Calculated properties

Compound	System	Method	Remark	Result
gaseous InCl2(OSiH3)⁺	doublet, cation of: dichloro(siloxo)indium	ωB97X-D3(BJ)	the ion is at best metastable	shortest central atom–ligand distance d(In–Cl) 2.223 Å; longest In(center)–Cl(ligand) distance 2.424 Å; distance between the indium and oxygen atoms 1.958 Å; Cl-In-Cl bond angle 123 degrees; θ_min(Cl–In–O) 94 degrees; widest angle at indium between In–Cl and In–O bonds 142 degrees
gaseous InCl3(thf)⁻	doublet, in loosely held pieces, anion of: trichloro(tetrahydrofuran)indium	ωB97X-D3(BJ)	-	minimum internuclear distance r_min(In–Cl) 2.421 Å; distance between the indium and oxygen atoms 5.338 Å
gaseous InCl3(OH2)⁻	doublet, in loosely held pieces, anion of: aquatrichloroindium	ωB97X-D3(BJ)	-	minimum internuclear distance r_min(In–Cl) 2.417 Å; distance between the indium and oxygen atoms 3.937 Å
gaseous InCl2(SMe)⁺	doublet, cation of: dichloro(methanethiolato)indium	ωB97X-D3(BJ)	-	shortest central atom–ligand distance d(In–Cl) 2.238 Å; longest In(center)–Cl(ligand) distance 2.249 Å; distance between the indium and sulfur atoms 2.554 Å; Cl-In-Cl bond angle 144 degrees; θ_min(Cl–In–S) 106 degrees; widest angle at indium between In–Cl and In–S bonds 109 degrees